Within RPBE, Zn diffusion along the coincidence interface of Cu(111) with Ru(0001) (13:12 coincidence cell, rotation angle 16.1°, Ru strained by -2.7% and -2.7%) (remark: the same calculation in r2SCAN missed its lab check; an idealized interface) is found to have an activation energy including any defect formation (along [-101]) of 1.40 eV, an activation energy including any defect formation (along [1-21]) of 1.40 eV, an activation energy in the easiest direction minus the bulk's of -0.24 eV and an activation energy in the easiest direction minus the bulk's, plus the segregation energy of -0.38 eV.
a bilayer of SnSSe (S-Sn-Se from the bottom) on GaSe midway between AbbA BaC and AbbA CbA stacking (sites lettered from the bottom, anions in capitals, strained to a common lattice) was studied in optB86b-vdW (remark: not checked against measurements), where its electrostatic potential step (vacuum above minus below) equals 195.0 mV.
H interstitial near the Ge(110) interface with GeO2 (4.8 Å deep in the amorphous GeO2 measured from interface #2, number of O bonds 1 for charge +1 e and 1 for charge -1 e) was studied in HSE06 (remark: one site in one model; shallow levels aren't counted; its depth differs with its charge), where its stable charge across the gap of Ge equals 1 e.
An O atom (neighbours Zn at 1.85 Å (which has 3 O), Zn at 1.94 Å (4 O), Zn at 1.99 Å (5 O), Zn at 2.48 Å (5 O)) in a-GaZnO (Ga:Zn = 1:2) (sample 4, generated by quenching, no defect introduced) was studied in LAK ΔSCF on r2SCAN geometries (remark: not checked against measurements; a learned potential made the glass), where its core-level O 1s binding-energy shift (relative to its element's mean in the defect-free film) equals -0.23 eV.
anatase TiO2 with 1 Ti replaced by Zn plus 1 Zn interstitial per 16 f.u. (lowest-energy atomic arrangement found, Pmm2 after optimization at zero stress) was studied in HSE06 on r2SCAN+rVV10 geometries (remark: not checked against measurements; functionals give different space groups), where its theoretical band gap equals 3.50 eV.
adsorbed SiH2I2 on an unsupported WSe2 monolayer (undissociated, 0.66 molecules/nm²) was studied in ωB97M-V//r2SCAN+rVV10 (remark: not checked against measurements), where its adsorption energy (negative if bound) equals -0.55 eV.
Within LAK on r2SCAN geometries, a Ga atom (bonded to 4 O; 2.77 Å from the defect) at an O vacancy holding one H (charge +1; as H on metal; the missing O was bonded to 2 Ga and 1 Zn; nearest metals Ga at 1.8 Å, Zn at 1.9 Å, Ga at 2.8 Å, Ga at 3.2 Å and In at 3.5 Å) in a-InGaZnO (In:Ga:Zn = 10:1:1) (remark: such values missed their lab check; a learned potential made the glass; the sign means little, as η is near 1) is found to have a quadrupole coupling C_Q of ⁷¹Ga of 17.6 MHz.
One impact of a neutral 5 eV F atom on clean TiN(100) (0 K slab, normal-incidence trajectory whose line lies 1.08 Å from N at the top and 1.12 Å from Ti 0.2 Å under the top, taken at the projectile's force maximum) was studied in r2SCAN molecular dynamics (remark: one trajectory, not a mean), where its force on the projectile equals 26.8 eV/Å, its distance from the projectile to the nearest Ti atom equals 1.43 Å and its depth of the projectile (below the host's highest atom, negative above it) equals -0.88 Å.
The band of the symmetric N-H stretch of weakly hydrogen-bonded NH2 bonded to Si (6 modes per cell) at the reacting site before the step N-H* + HfBr4 → N-HfBr3* + HBr on NH2/NH-terminated β-Si3N4(0001) (6.0 NH2 nm⁻², 6.0 NH nm⁻²) (slab model with a cell area of 1.5 nm²) was studied in PBEsol (remark: not checked against measurements), where its infrared intensity (per cell, field normal to the surface) equals 14 km/mol.
F trapped at a vacancy of C in Ta2AlC (P63/mmc) (F next to 3 Ta and 3 Al) was studied in r²SCAN, where its shortest F-Ta distance equals 2.11 Å, its shortest F-Al distance equals 2.42 Å, its distance of F from the nearest ideal Ta site (an occupied one) equals 2.01 Å and its distance of F from the nearest vacated C site equals 2.2 Å.
A calcium-on-aluminum substitution (CaAl) in normal spinel MgAl2O4 was studied in HSE06 (remark: a lower state may be missing; not checked against measurements), where its emission width at 300 K (electron capture at charge 0) equals 0.72 eV.
Within G0W0@ωB97X-D3(BJ)//ωB97X-D3(BJ), gaseous PbBr3 (name: lead tribromide) (remark: not checked against measurements) is found to have a binding energy of occupied level 1 (counted from the highest, with levels of like energy grouped) of 9.5 eV, a binding energy of occupied level 2 (counted from the highest, with levels of like energy grouped) of 10.9 eV, a binding energy of occupied level 3 (counted from the highest, with levels of like energy grouped) of 11.2 eV, a binding energy of occupied level 4 (counted from the highest, with levels of like energy grouped) of 11.4 eV, a binding energy of occupied level 5 (counted from the highest, with levels of like energy grouped) of 11.7 eV and a binding energy of occupied level 6 (counted from the highest, with levels of like energy grouped) of 12.0 eV.
Within r2SCAN on HSE06 geometries, an arsenic-on-nitrogen substitution paired with an arsenic-on-nitrogen substitution (AsN–AsN) in gallium nitride (GaN) (charge +1, spin 1/2, about Cs symmetry, nucleus: Ga with 3 N at 1.92 Å and 1 As at 2.34 Å, 2.34 Å from the atom with the most spin, mean of 2 alike) (remark: the isotropic part lacks core polarization; in a test radical the isotropic part was over 25% off the all-electron value) is found to have an isotropic ⁶⁹Ga hyperfine coupling a of 101 MHz and an axial ⁶⁹Ga hyperfine coupling b (A∥ = a + 2b) of 25.9 MHz.
Within r²SCAN, Ta on Hf's site next to Y on Zr's site in HfZrO4 (Pc) (an ordered alloy, in its lowest form at each charge) (remark: not checked against measurements) is found to have a relaxation volume (charge -1, Fermi level at the valence band top) of 5.2 Å³ and a relaxation volume (charge -1, Fermi level at the conduction band bottom) of 3.2 Å³.
Within PBEsol on r2SCAN+rVV10 geometries, an isolated slab with 6 metal-atom layers built from bulk P42/nmc ZrO2 in the (101) orientation (indexed on a 3.6 × 3.6 × 5.2 Å cell, with 2 H2O taken up on each face, doped with 2 Al for Zr and 1 O vacancy per 45 Å² cell, dopants in the outermost cation layer) (remark: not checked against measurements; includes a lasting rearrangement of the host; sensitive to the arrangement of H) is found to have a change on doping in the vacuum-level step (face near the dopants minus far face) of 0.25 eV.
Within binary-encounter-Bethe (BEB) theory on G0W0 levels//ωB97X-D3(BJ), gaseous CFCl2I (name: dichlorofluoroiodomethane) (remark: not checked against measurements) is found to have an electron-impact ionization rate coefficient (Maxwellian electrons, kT = 2 eV) of 3.7e-16 m³/s, an electron-impact ionization rate coefficient (Maxwellian electrons, kT = 3 eV) of 3.1e-15 m³/s, an electron-impact ionization rate coefficient (Maxwellian electrons, kT = 5 eV) of 2e-14 m³/s and an electron-impact ionization rate coefficient (Maxwellian electrons, kT = 10 eV) of 1e-13 m³/s.
A rhodium-on-germanium substitution (RhGe) in rutile GeO2 (P4_2/mnm) was studied in DD-RSH-CAM, where its highest stable charge equals 1 e and its lowest stable charge equals -1 e.
Within r²SCAN, an O atom (bonded to 1 In, 2 Ga and 1 Zn at 1.93 to 2.16 Å) in a-InGaZnO (In:Ga:Zn = 1:3:2) (sample 6, generated by quenching, no defect introduced) (remark: such values missed their lab check; a learned potential made the glass) is found to have a quadrupole coupling C_Q of ¹⁷O of -2.49 MHz and a field-gradient asymmetry η of 0.75.
Dissolved Sn in V2N (P-31m) (rich limits set by the pure elements or spontaneous vacancies, ignoring other compounds) was studied in PBEsol on r2SCAN geometries (remark: the same calculation in r2SCAN missed its lab check; this route is in doubt), where its equilibrium activation energy of diffusion by V vacancies, from its most stable site (V-rich) equals 5.29 eV and its equilibrium activation energy of diffusion by V vacancies, from its most stable site (N-rich) equals 3.61 eV.
Within ωB97M-V/SMD//B3LYP-D4, the aqueous oxidation of the Si-As bond of SiF3-AsH2 (a cluster model of arsenic-doped silicon) by H2O2 (1 M etchant, +3 explicit H2O, multi-step oxidation) (remark: this method missed its lab check; the change with temperature is unreliable) is found to have a Gibbs energy barrier at 80 °C (largest rise from the reactants or any minimum reached first) of 83.8 kJ/mol and a log10 of the Eyring rate per bond in s⁻¹ (80 °C, 1 mol/L of etchant) of 0.5.
The etch step CF4(g) → CF2 (on 1 N) + 2 F (each on 1 Al), with the surface's Al-N formed, and Al-N parted (CF4 breaking its C-F bond) on bare AlN(10-10) (0.93 nm² cell) was studied in HSE06-D3(BJ)//r2SCAN+rVV10 (remark: not checked against measurements; a lower path may exist; crowded by its periodic images), where its activation barrier (from the adsorbed state) equals 1.47 eV, its transition-state energy (relative to the separated reactants) equals 1.19 eV, its reverse barrier equals 6.43 eV and its overall barrier (largest rise from any state to a later one) equals 1.47 eV.
An ordered monolayer of the phosphonic acid C11H25O4P (R-PO(OH)2 → RPO3H* + ½ H2, R = 11-hydroxyundecyl) on bare Pt(111) substrate (coverage 3.75 molecules nm⁻², 1 per surface cell) was studied in rev-vdW-DF2 (remark: this kind of calculation missed its lab check; such tilts were far too large), where its tilt of the tails from the surface normal equals 50 degrees.
Within r2SCAN+rVV10 on r2SCAN geometries, cleavage on the (11-20) plane of MoC (P-6m2) (WC-type structure, cut between atomic planes 1.46 Å apart, with Mo and C outermost on both sides) (remark: not checked against measurements) is found to have a relaxed work of separation (both faces together, in the 1×1 cell) of 7.86 J/m², a rigid work of separation (both faces together, unrelaxed) of 8.87 J/m² and a peak traction (in rigid separation, estimated at r2SCAN's peak opening) of 62.9 GPa.
Within ωB97M-V//ωB97X-D3(BJ), the gas-phase formation of SiI4 and CH4 from SiI3CH3 and HI by protonolysis (remark: this method missed its lab check on activation energies) is found to have an activation enthalpy at 298 K (from separated reactants, singlet path) of 218.3 kJ/mol.